Calculated properties

Q: What does DFT-r2SCAN give for an O atom (bonded to 2 In and 2 Zn; 3.25 Å from the defect) at interstitial H (charge +1; as a hydroxyl; nearest metals Zn at 2.3 Å, In at 2.5 Å, In at 2.6 Å, In at 2.8 Å and In at 2.9 Å) in amorphous ternary oxide containing indium and zinc in a mole ratio of 1 to 2 (remark: not checked against measurements; a learned potential made the glass; without the cell's charged background, about 0.2 eV higher per unit of positive charge; with the core hole its sign may differ)?
A: The initial-state O 1s core-level binding energy shift relative to the O average in the defect-free film is 0.09 eV and the O 1s binding energy shift without final-state effects, relative to the same atom in the absence of the defect is -0.05 eV.

Task: estimate the harmonic transition-state theory on rev-vdW-DF2 result for CHCHCCHCH* → CHCHCCHC* + H*, Al/Cu-terminated η2-CuAl(001), axes b < c < a (remark: this method missed its lab check on barriers).
Answer: decadic logarithm of the forward rate coefficient in s⁻¹ at 200 °C -5.5, decadic logarithm of the forward rate coefficient in s⁻¹ at 300 °C -2.2, decadic logarithm of the forward rate coefficient in s⁻¹ at 400 °C 0.2 and base-10 logarithm of the per-site reverse rate constant in s⁻¹ at 300 °C and unit coverages 5.8

Q: What does TASK on r²SCAN geometries give for α-Ga2O3 (R-3c) with Cl/(Cl+O) = 2.08% (1.3×10²¹ cm⁻³) (periodic neutral impurities, r2SCAN lattice of the undoped host, spin-orbit coupling neglected) (remark: not checked against measurements)?
A: The rigid-band EF − E_CBM of the pure host at equal electron concentration is 1.208 eV and the DOS at the Fermi level in the rigid-band approximation (undoped host, same electron density) is 2e+21 per eV per cm³.

Q: What does harmonic transition-state theory on rev-vdW-DF2 give for the surface reaction (CH3)2NNH2_ads → CH3N(CH2)NH2_ads + H_ads on Mo(110) with 5.3 × 10¹⁴ cm⁻² of preadsorbed Br (supercell area of 1.12 nm²) (remark: this method missed its lab check on clean surfaces' barriers; may be too fast, as any rise to the separated fragments isn't counted)?
A: The decadic logarithm of the forward rate coefficient in s⁻¹ at 200 °C is 8.7, the decadic logarithm of the forward rate coefficient in s⁻¹ at 300 °C is 9.4 and the decadic logarithm of the forward rate coefficient in s⁻¹ at 400 °C is 9.9.

Task: estimate the DFT-HSE06 result for an O vacancy with added H near the Al2O3/As-terminated In0.5Ga0.5As(001) interface (1.8 Å from the upper As-terminated (001) face of In0.5Ga0.5As, interface 1, into amorphous Al2O3) (remark: one site in one model).
Answer: net spin magnetic moment in charge state 0 1 μ_B, d(H–Al), shortest bond of the H atom, q = 0 1.760 Å, IAO atomic charge of H for the defect in charge state 0 -0.27 e and maximum Hirshfeld spin moment on a single atom (Al), charge state 0 0.24 μ_B

Task: estimate the PBEsol on r²SCAN geometries result for a substitutional La impurity at the Nb site in trigonal Nb2N (P-31m) (chemical potentials bounded by the elemental phases or spontaneous vacancy formation, competing compounds not considered) (remark: not checked against measurements).
Answer: defect formation energy of dissolved La, Nb-rich chemical potentials, bulk La reference 2.71 eV and defect formation energy of dissolved La, N-rich chemical potentials, bulk La reference 1.10 eV

Task: estimate the rev-vdW-DF2 result for the band of the O-H stretch of OH bonded to Ga (one mode per cell) at the reacting site after the step O-HfCl3* + H2O → O-HfCl2(OH)* + HCl (earlier: HfCl4 binds at O-H and loses Cl as HCl) on amorphous InGaZnO4 surface model (OH coverage = 6.9 nm⁻²) (1.2 nm² surface cell) (remark: one small patch, and a learned potential made the glass; other bonds also changed, which the equation doesn't show; the product may have lower forms).
Answer: average length of the bonds undergoing the stretching vibration 0.972 Å

Task: estimate the ωB97M-V/SMD//B3LYP-D4 result for the aqueous cleavage of the Si-N bond of SiCl(OH)2-NHSiH3 (a cluster model of nitride with leftover Cl) by F⁻ with NH4⁺ (associative route in 1 M pre-associated etchant with 3 extra explicit solvent waters) (remark: this method missed its lab check).
Answer: Gibbs free energy of the reactant complex relative to the separated reactants at 25 °C 8.2 kJ mol⁻¹, ΔG‡(TS1) vs. separated reactants (Si–F formation, 25 °C) 28.0 kJ mol⁻¹, ΔG for forming the first intermediate, an adduct, from the separate reactants at 25 °C -13.5 kJ mol⁻¹, TS2 free energy referenced to the free reactants (H-transfer step, T = 25 °C) 52.6 kJ mol⁻¹, relative Gibbs energy of the adduct INT2 (25 °C, separated reactants as zero) 10.6 kJ mol⁻¹ and Gibbs energy ΔG of transition state 3 (hydrogen transfer step) with respect to infinitely separated reactants at 25 °C 17.1 kJ mol⁻¹

Q: What does one-shot HSE06 on r²SCAN+rVV10 orbitals and geometries give for a free-standing (100) film of 6 cation layers cut from polar orthorhombic (Pca21) ZrO2 (polar axis c, 1×2 cell, bare, doped with 2 Lu for Zr and 1 O vacancy per 51 Å² cell, dopants in the middle layers) (remark: not checked against measurements; the doped film is only metastable; the k-mesh can miss a band edge; 4f levels left out)?
A: The depth of the valence band maximum below the higher of the two surface vacuum levels is 8.35 eV, the ionization energy of the surface with the lower vacuum level is 8.06 eV, the E_vac − E_CBM at the surface with the higher vacuum level is 3.40 eV, the χ (surface with lower E_vac) is 3.11 eV and the calculated bandgap energy (counting any surface states) is 4.95 eV.

Q: What does DFT-r2SCAN give for a complex of a substitutional Ta impurity at the Zr site and an O interstitial in monoclinic ZrO2 (P21/c) (in the q = -1 charge state)?
A: The mean Bader charge on 2 O atoms at 4.1 Å from the defect centre is -1.35 e, the Bader partial charge q on one oxygen atom lying 4.5 Å from the defect center is -1.35 e, the Bader partial charge q on one oxygen atom lying 4.9 Å from the defect center is -1.36 e and the Bader partial charge q on one oxygen atom lying 5.1 Å from the defect center is -1.36 e.

Q: What does ωB97M-V/SMD//B3LYP-D4 with no outer waters give for the aqueous half-reaction [TeOF4(OH)]⁻ + 2 H⁺ + 2 e⁻ ⇌ [TeF4(OH)]⁻ + H2O (remark: this method missed its lab check; the method's mean absolute error on like measurements is 0.49 V)?
A: The standard reduction potential E° versus the standard hydrogen electrode is 1.28 V.

Task: estimate the r²SCAN+rVV10 result for the etch step (*Si)2(*SiI)SiI + F(g) → (*Si)2SiIF + *SiI• (F• breaking the Si-Si dimer bond) on Si(100)-(2×1) passivated with one I per dimer atom (two per dimer) (1.18 nm² supercell) (remark: not checked against measurements; includes the strain of a crowded layer).
Answer: reaction energy from the separated reactants to the product -3.20 eV

Q: What does DFT-HSE06 give for C replacing O near the amorphous SiO2/amorphous InGaZnO4 interface (structural model 2) (within non-crystalline InGaZnO4, 3.4 Å from interface no. 2) (remark: one site in one model; a metastable level; the glass itself may hold the carrier; includes a wider rearrangement of the stack; this method missed its lab check)?
A: The +3/+2 trap level above the valence band edge of amorphous InGaZnO4 is 2.03 eV and the +1/0 trap level above the valence band edge of amorphous InGaZnO4 is 2.59 eV.

Task: estimate the DFT-r2SCAN result for cubic BAs (F-43m) (one-dimensional strain normal to (100), laterally clamped).
Answer: strain energy at 18% tensile strain 338.5 meV atom⁻¹, strain energy at 21% tensile strain 446.8 meV atom⁻¹, strain energy at 24% tensile strain 565.1 meV atom⁻¹, strain energy at 27% tensile strain 690.6 meV atom⁻¹, strain energy at 30% tensile strain 820.5 meV atom⁻¹ and strain energy at 33% tensile strain 952.5 meV atom⁻¹

Q: What does RPBE//r²SCAN+rVV10 give for the etch step CH2F2(g) → CH2F (on 1 N) + F (on 1 Si), with the surface's N-Si parted (CH2F2 breaking its C-F bond) on adsorbate-free β-Si3N4(10-10) (cell area 1.32 nm²) (remark: not checked against measurements)?
A: The reaction energy from separated reactants to product is -3.92 eV.

Task: estimate the RPBE on r²SCAN+rVV10 geometries result for the short-circuited Mo(110)/Pca2_1-Hf0.5Zr0.5O2(001)/Mo(110) heterostructure (8 cation planes thick, ordered alloy, bcc Mo strained to fit the film, single domain, polarization counted from cubic fluorite, with In in place of all the outermost cations and 1/2 O removed for each outermost cation at its top interface, at the bottom electrode) (remark: the same calculation in r2SCAN+rVV10 missed its lab check; an interface reacted; includes any change in the interface's bonding).
Answer: electron barrier change ΔΦn upon polarization switching (away from the electrode minus toward it) 0.29 eV

Task: estimate the r²SCAN+rVV10 result for a surface Si atom (bonded to 3 Co and 2 Si, and to Si of the adsorbate; level with the adsorbate-free surface's top heavy atom) beside reacted SiBr4 (split into Br2Si (on Co and Si) and 2 × Br (on Co and Si)) on bare CoSi2(111), ending in a Si-Co-Si trilayer (coverage 0.91 per nm²) (remark: other products may be lower).
Answer: smallest bond length d(Si–Co) 2.23 Å, longest Si–Co bond length 2.38 Å, lower end of the Si–Si bond-length range 2.56 Å, longest Si–Si bond length 2.61 Å and length of the Si–Si bond to the adsorbate 2.37 Å

Task: estimate the RPBE//rev-vdW-DF2 result for the elementary step HCOOH* → HCO* + OH* on Ru(0001) at an F precoverage of 11.8 nm⁻² (supercell area of 1.02 nm²) (remark: not checked against measurements).
Answer: reaction energy at infinite separation of the adsorbed species 2.34 eV

Q: What does LC-ωPBE-D3(BJ)/SMD//B3LYP-D4 give for aqueous-phase scission of the molybdenum–oxygen bond in MoO2(OH)-OMoO2OH (a molecular model for MoO3) by the HF2⁻ ion (+1 explicit H₂O, etchant 1 mol/L, metal coordinates the incoming group first) (remark: this method missed its lab check; includes the metal's uptake of water; the metal may hold too few waters; with so few waters the separated reactants lie too high, so the etchant seems too reactive; forms with a further bridge, which can be much lower, were left out)?
A: The Gibbs free energy of the reactant complex relative to the separated reactants at 25 °C is -5.5 kJ mol⁻¹, the ΔG at 25 °C from the separated reactants to the first transition state (Mo–F bond formation with hydrogen transfer) is 11.3 kJ mol⁻¹, the Gibbs free energy of the first intermediate (bond intact, new non-water ligand on the metal) relative to the separated reactants at 25 °C is -27.2 kJ mol⁻¹, the ΔG‡ of TS2 (Mo–F bond making with H transfer, 25 °C) measured from the separated reactants is -16.7 kJ mol⁻¹, the ΔG(IM2) relative to isolated reactants (bond unbroken, new metal-bound group other than H₂O, T = 25 °C) is -38.4 kJ mol⁻¹ and the Gibbs energy of the third activated complex (breaking of the Mo-O bond and transfer of H) minus that of the separated reactants at 25 °C is -7.9 kJ mol⁻¹.

Q: What does r²SCAN on HSE06 geometries give for a complex of a substitutional Ga impurity at the Al site and a substitutional Li impurity at the Al site in AlN (charge +1, spin 3/2, about Cs symmetry, nucleus: Al with 4 N at 1.87 to 1.89 Å, 1.89 Å from the atom with the most spin, mean of 2 alike)?
A: The e²qQ/h of ²⁷Al is 3.46 MHz and the Voronoi spin population of the atom is -0.004 electrons.

Task: estimate the PBEsol + harmonic transition-state theory on rescaled r²SCAN geometries and vibrations result for one additional Cl atom incorporated in an amorphous Al60Ti40 matrix (mean across supercells, quantum tunneling not included) (remark: not checked against measurements; a site's energy may be too low, if the glass itself settled; a most stable site has a host atom moved to another place, and a lower one may have been missed; the glass itself settled at a site, which makes this unsure; the chain of hops may not join up in DFT; mostly host atoms move at a saddle, so the prefactor is poor; for H in metallic glasses such barriers are mostly above the measured ones; a learned potential made the glass; may be off by several orders of magnitude).
Answer: common logarithm of the diffusion coefficient D (m² s⁻¹) at 25 °C -42.3, common logarithm of the diffusion coefficient D (m² s⁻¹) at 100 °C -35.2 and common logarithm of the diffusion coefficient D (m² s⁻¹) at 400 °C -22.6

Q: What does DFT-r2SCAN give for a free-standing [111] nanowire (d = 0.96 nm) of cubic OsAl (Pm-3m) (longitudinal transport at 300 K, one 28-atom Al14Os14 unit per period, from projections onto atom-centered spheres) (remark: magnetic here, unlike the bulk, perhaps spuriously; functionals differ widely on its moments)?
A: The ballistic conductance projected onto the under-coordinated atoms, normalised to the total is 76.0 %.

Q: What does TASK give for interstitial O near the interface of SiO2 on Si(001) (model 2) (5.7 Å into the amorphous SiO2 from interface 2, bonded to 1 O + 1 Si at charge 0, bonded to 2 Si at charge -2) (remark: one site in one model; the same calculation in HSE06 missed its lab check)?
A: The (0/-2) charge transition level above the Si VBM is 0.07 eV.

Task: estimate the r²SCAN+rVV10//rev-vdW-DF2 result for the reaction Al(CH3)3* + Ti(CH3)Cl3* → Al(CH3)3Cl* + Ti(CH3)Cl2* on Al-terminated Al3Ti(110) (remark: this method puts whole depositions too far uphill; may include the slab's own magnetism).
Answer: reaction energy at infinite separation of the adsorbed species 0.67 eV

Q: What does DFT-r2SCAN give for Ti-for-Co substitution at the coincidence-site-lattice interface of CoSi2(111) and 3C-SiC(111), both Si-terminated (substituting on the most open Co site, one solute atom per 1.10 nm², matched at 9:13 surface cells, rotated by 13.9°, SiC strained by 1.5% and 1.5%) (remark: not checked against measurements; an idealized interface, with no sites tried inside the SiC; may depend strongly on the coverage)?
A: The segregation energy from its most stable form, off the lattice sites beside an empty Co site, in bulk CoSi2 (negative if bound) is 0.21 eV.

Q: What does HISS give for an O vacancy with added F near the interface of SiO2 on Si0.75Ge0.25(110) strained to Si (within non-crystalline SiO2, 0.3 Å from interface no. 1) (remark: one site in one model; not checked against measurements)?
A: The energy of reaction for passivation, with the atomic chemical potential fixed by F2 molecules and EF at the centre of the Si0.75Ge0.25 band gap (negative if energy is released) is -3.60 eV and the passivation reaction energy (negative if exothermic) from HF, releasing 1/2 H2, Fermi level at mid-gap of Si0.75Ge0.25 is -0.56 eV.

Q: What does DFT-r2SCAN give for a Ge•(Si₂Ge) dangling bond near the relaxed Si0.5Ge0.5(001)/SiO2 boundary (0.9 Å into the Si0.5Ge0.5 from interface 1, total charge 0, reaction: Ge• + H2S → Ge-SH + H) (remark: one path at one site in one model; the released atom ends up bonded, not free; the top is that of the reactants' approach, before the bond breaks; not checked against measurements)?
A: The energy barrier from the initial state to the transition state is 0.66 eV and the activation energy for the reverse reaction, Ea,r is 0.37 eV.

Task: estimate the DD-PBE0 on HSE06 geometries result for a complex of a substitutional Zn impurity at the Ga site and the H interstitial in beta-Ga2O3 (C2/m) (charge +1, spin 1/2, on the Ga site with 4 O at a mean 1.84 Å, about C1 symmetry, nucleus: Ga with 4 O at 1.81 to 1.91 Å, 1.91 Å from the atom with the most spin) (remark: the isotropic part lacks core polarization).
Answer: isotropic hyperfine parameter a(⁶⁹Ga) -65.1 MHz and ⁶⁹Ga anisotropic hyperfine parameter b (A∥ = a + 2b) -1.02 MHz

Q: What does DFT (LDA) give for (B_Mg)_1(N_O)_1 in rock-salt MgO, 16-f.u. cell (lowest-energy configuration found, zero stress, space group Cm, pseudocubic axes with a ≤ b ≤ c) (remark: the same calculation in PBEsol on the r2SCAN+rVV10 structure missed its lab check)?
A: The optical dielectric constant ε_opt (E ∥ a) is 3.22, the high-frequency relative permittivity ε∞ in the b direction is 3.19 and the cc component of the high-frequency dielectric tensor ε∞ is 3.19.

Q: What does DFT-r2SCAN give for a Ga atom (bonded to 5 O; 3.46 Å from the defect) at an O vacancy holding one H (charge +1; as H on metal; the missing O was bonded to 4 Zn; nearest metals Zn at 1.8 Å, Zn at 2.1 Å, Zn at 2.7 Å, Zn at 2.8 Å and Ga at 3.5 Å) in a-InGaZnO (In:Ga:Zn = 1:3:6) (remark: such values missed their lab check; a learned potential made the glass)?
A: The ⁷¹Ga QCC (C_Q) is 8.3 MHz and the EFG asymmetry parameter η is 0.78.

Q: What does r²SCAN+rVV10 give for the reaction O-AlEt2* + O3 → O-AlEt(OOOEt)* (oxidant's insertion; following O-H* + AlEt3 → O-AlEt2* + C2H6; the grafted Al is bonded to one O and one OH of the surface) on hydroxylated α-Al2O3(0001) surface (15.3 bridging OH nm⁻²) (1.37 nm² supercell) (remark: an electron probably moves on adsorption; the surface has already gained unpaired spins)?
A: The zero-point energy correction to the adsorption energy before reaction is 0.00 eV.

Q: What does RPBE on r²SCAN+rVV10 geometries give for tetragonal-phase (P4mm) PbTiO3(001) with RuO2-terminated SrRuO3(001) top and bottom contacts shorted together (17 cation planes thick, ending in PbO, cubic perovskite SrRuO3 strained to fit the film, abrupt single-domain model, with La in place of all the outermost cations at its top interface, polarized away from the top interface, reached by spontaneous reversal from the opposite polarity) (remark: the same calculation in HSE06 missed its lab check; sensitive to spin; carriers spilled into the film in r2SCAN+rVV10, so barriers and fields reflect a pinned band edge, not the interface)?
A: The electron barrier height for polarization directed away from the interface is 0.58 eV, the electron injection barrier at the electrode to which the polarization points is -0.13 eV, the p-type Schottky barrier with polarisation pointing away from the interface is 1.17 eV and the hole injection barrier at the electrode to which the polarization points is 1.88 eV.